DFT results

1. KTaO3 (space group Cmmm): B3LYP theoretical band gap 4.04 eV [experiment: KTaO3 (perovskite): band gap = 3.5 eV (indirect)]
2. Y2Ni2CSi2 (space group C2/m), at 1.5 GPa: HISS theoretical band gap 0.00 eV
3. GaInHfY (space group F-43m, no. 216): HSE06 theoretical band gap 0.00 eV
4. InAgC4P2N2 (space group Cmm2, no. 35): DD-PBE0 theoretical band gap 6.04 eV
5. ordered TiPtGe0.5Si0.5 (space group P-4m2, no. 115): mTASK theoretical band gap 1.41 eV
6. Ga3NiRu2 (space group P4/mmm, no. 123): vdW-DF theoretical band gap 0.00 eV
7. La2LiC3O9F (space group P-6m2, no. 187): RS-DDH theoretical band gap 7.43 eV
8. SnCdNaKS4 (space group I-4, no. 82): HSE06 theoretical band gap 3.01 eV
9. SnInSb (space group P6_3mc, no. 186): HSE06 theoretical band gap 0.00 eV
10. LaBiAl2O6 (space group R3), +3% biaxial strain in the (0001) plane, other dimensions held: HSE06 theoretical band gap 4.56 eV
11. As2Te5 (space group Fdd2, no. 43): HSE06 (remark: doubtful: it relaxed to a cell whose proportions differ from the given one's by over 8%) theoretical band gap 1.78 eV
12. In3Co2Ti3 (space group P-62m, no. 189): HSE06 theoretical band gap 0.00 eV
13. beta-Si3N4 (space group P6_3/m, no. 176), (0001)-plane biaxial strain: +0.5%: TPSSh theoretical band gap 5.40 eV [experiment: unstrained Si3N4 (amorphous): band gap = 5.0 eV (approximate value)]
14. BeCd3Se4 (space group I-42m): HISS+SOC theoretical band gap 2.27 eV
15. TaHfN (space group Pmn2_1, no. 31): HSE12s+SOC theoretical band gap 0.00 eV
16. RbO (space group Cmce): DD-RSH-CAM theoretical band gap 6.20 eV